polar dissociation of an isolated MoCl2(NH2) molecule to MoCl2⁺ and NH2⁻ by electron impact by r2SCAN-D4//ωB97X-D3(BJ) (remark: not checked against measurements) => thermodynamic threshold energy at 0 K 11.57 eV
the gas-phase dissociative ionization e⁻ + AlMe2(SiCl3) → AlMe(SiCl3) + CH3⁺ + 2 e⁻ by r2SCAN-D4//ωB97X-D3(BJ) (remark: not checked against measurements) => thermodynamic threshold energy at 0 K 13.35 eV
gas-phase electron-impact dissociative ionization SiH3(SH) + e⁻ → H⁺ + SiH2(SH) + 2e⁻ by CCSD(T)//ωB97X-D3(BJ) (remark: not checked against measurements) => thermodynamic threshold energy at 0 K 17.42 eV
the gas-phase dissociative electron attachment e⁻ + ZnCl(hfac) → Zn(hfac) + Cl⁻, hfac: hexafluoroacetylacetonato by r2SCAN-D4//ωB97X-D3(BJ) (remark: not checked against measurements) => thermodynamic threshold energy at 0 K 0.84 eV
gas-phase dissociative electron attachment e⁻ + ZrCp → Zr + Cp⁻ by ωB97M-V//ωB97X-D3(BJ) (remark: not checked against measurements; a ground state's spin is unsure; an atom's spin-orbit lowering may be too small) => thermodynamic threshold energy at 0 K 2.20 eV
gas-phase CF3⁺ formation via e⁻ + Si(CF3)F2 → SiF2 + CF3⁺ + 2e⁻ by B2GP-PLYP-D3(BJ)//ωB97X-D3(BJ) (remark: not checked against measurements) => thermodynamic threshold energy at 0 K 10.47 eV
gas-phase dissociative ionization e⁻ + ZrCp(OH)3 → ZrCp(OH)2 + OH⁺ + 2 e⁻ by r2SCAN-D4//ωB97X-D3(BJ) (remark: not checked against measurements) => thermodynamic threshold energy at 0 K 17.94 eV
the gas-phase dissociative ionization e⁻ + MeNHNH2 → NHMe + NH2⁺ + 2 e⁻, parent molecule: methylhydrazine by PBE0-D3(BJ)//ωB97X-D3(BJ) => thermodynamic threshold energy at 0 K 13.72 eV
gas-phase dissociative ionization e⁻ + AuMe(PH3) → AuMe⁺ + PH3 + 2 e⁻ by ωB97M-V//ωB97X-D3(BJ) (remark: not checked against measurements) => thermodynamic threshold energy at 0 K 10.64 eV
gas-phase dissociative ionization e⁻ + SnMeI3 → SnMeI2 + I⁺ + 2 e⁻ by CCSD(T)//ωB97X-D3(BJ) (remark: not checked against measurements) => thermodynamic threshold energy at 0 K 12.78 eV
the gas-phase ion-pair formation e⁻ + IrOF3 → IrOF2⁺ + F⁻ + e⁻ by CCSD(T)//ωB97X-D3(BJ) (remark: not checked against measurements; some of this molecule's thresholds have a large triples correction) => thermodynamic threshold energy at 0 K 9.99 eV
gas-phase dissociative ionization e⁻ + RuCpEt(CO) → RuEt(CO)⁺ (rearranged) + Cp + 2 e⁻ by r2SCAN-D4//ωB97X-D3(BJ) (remark: not checked against measurements; a ground state's spin is unsure) => thermodynamic threshold energy at 0 K 10.92 eV
gas-phase electron-impact dissociative ionization LaBr3 + e⁻ → Br⁺ + LaBr2 + 2e⁻ by ωB97M-V//ωB97X-D3(BJ) (remark: not checked against measurements) => thermodynamic threshold energy at 0 K 16.40 eV
the gas-phase dissociative ionization e⁻ + 4-FC6H4NH2 → C6H4F⁺ (SMILES Fc1cc[c]cc1) + NH2 + 2 e⁻, parent molecule: 4-fluoroaniline by ωB97M-V//ωB97X-D3(BJ) => thermodynamic threshold energy at 0 K 12.90 eV
the gas-phase dissociative ionization e⁻ + GeHF → GeF + H⁺ + 2 e⁻ by CCSD(T)//ωB97X-D3(BJ) (remark: not checked against measurements) => thermodynamic threshold energy at 0 K 16.44 eV
gas-phase dissociative electron attachment e⁻ + Si(nPr)F3 → Si(nPr)F2⁻ + F by PBE0-D3(BJ)//ωB97X-D3(BJ) (remark: not checked against measurements) => thermodynamic threshold energy at 0 K 5.27 eV
the gas-phase dissociative ionization e⁻ + InH2(NMe3) → InH2 + NMe3⁺ + 2 e⁻ by B2GP-PLYP-D3(BJ)//ωB97X-D3(BJ) (remark: not checked against measurements) => thermodynamic threshold energy at 0 K 8.54 eV
gas-phase dissociative ionization e⁻ + Mo(NtBu)(NMe2) → Mo(NtBu)⁺ + NMe2 + 2 e⁻ by PBE0-D3(BJ)//ωB97X-D3(BJ) (remark: not checked against measurements) => thermodynamic threshold energy at 0 K 9.37 eV
dissociative ionization of gas-phase O2CH by electron impact to give CO2⁺ + H + 2e⁻, parent molecule: the neutral radical of the formato ligand by r2SCAN-D4//ωB97X-D3(BJ) (remark: not checked against measurements) => thermodynamic threshold energy at 0 K 13.23 eV
dissociative attachment process e + InF3(C2H4) → F⁻ + InF2(C2H4) in the gas phase by CCSD(T)//ωB97X-D3(BJ) (remark: not checked against measurements) => thermodynamic threshold energy at 0 K 1.42 eV
gas-phase electron-impact dissociative ionization CBr2 + e⁻ → Br⁺ + CBr + 2e⁻ by CCSD(T)//ωB97X-D3(BJ) => thermodynamic threshold energy at 0 K 14.32 eV
gas-phase reaction e + (AlI3)2 → AlI3⁺ + AlI3 + 2e (dissociative ionisation) by r2SCAN-D4//ωB97X-D3(BJ) (remark: not checked against measurements) => thermodynamic threshold energy at 0 K 10.18 eV
the gas-phase dissociative electron attachment e⁻ + SiMe3 → SiMe2 + CH3⁻ by PBE0-D3(BJ)//ωB97X-D3(BJ) (remark: not checked against measurements) => thermodynamic threshold energy at 0 K 2.91 eV
Br-loss channel forming SiFBr⁻ in DEA to gaseous SiFBr2 by B2GP-PLYP-D3(BJ)//ωB97X-D3(BJ) (remark: not checked against measurements) => thermodynamic threshold energy at 0 K 1.18 eV
gas-phase electron-impact dissociative ionization Mo(O)H2 + e⁻ → H⁺ + Mo(O)H + 2e⁻ by CCSD(T)//ωB97X-D3(BJ) (remark: not checked against measurements; some of this molecule's thresholds have a large triples correction) => thermodynamic threshold energy at 0 K 16.57 eV
the gas-phase dissociative electron attachment e⁻ + InMe3(py) → InMe2(py)⁻ (as loosely held pieces) + CH3, py: pyridine by B2GP-PLYP-D3(BJ)//ωB97X-D3(BJ) (remark: not checked against measurements) => thermodynamic threshold energy at 0 K 1.87 eV
electron-impact fragmentation of W(C6H6)(CO)2 gas into the anion W(CO)2⁻ and the cation C6H6⁺ by ωB97M-V//ωB97X-D3(BJ) (remark: not checked against measurements; spin-contaminated) => thermodynamic threshold energy at 0 K 11.07 eV
gas-phase dissociative ionization e⁻ + Ta(NtBu)Cl → TaCl + NtBu⁺ (rearranged) + 2 e⁻ by ωB97M-V//ωB97X-D3(BJ) (remark: not checked against measurements; includes a large, rough spin-orbit shift; spin-contaminated; a ground state's spin is unsure) => thermodynamic threshold energy at 0 K 11.76 eV
gas-phase dissociative ionization e⁻ + Ge(vinyl)3 → Ge(vinyl)2⁺ + C2H3 + 2 e⁻ by B2GP-PLYP-D3(BJ)//ωB97X-D3(BJ) (remark: not checked against measurements) => thermodynamic threshold energy at 0 K 10.09 eV
gas-phase dissociative electron attachment e⁻ + SnCl3(acac) → SnCl3 + acac⁻, acac: acetylacetonato by PBE0-D3(BJ)//ωB97X-D3(BJ) (remark: not checked against measurements) => thermodynamic threshold energy at 0 K 0.27 eV
dissociative attachment (e + Sb(OH) → OH⁻ + Sb, gas phase) by ωB97M-V//ωB97X-D3(BJ) (remark: not checked against measurements) => thermodynamic threshold energy at 0 K 1.35 eV
electron-impact ion-pair formation of Mg⁺ and O⁻ from gas-phase MgO by PBE0-D3(BJ)//ωB97X-D3(BJ) (remark: not checked against measurements) => thermodynamic threshold energy at 0 K 8.50 eV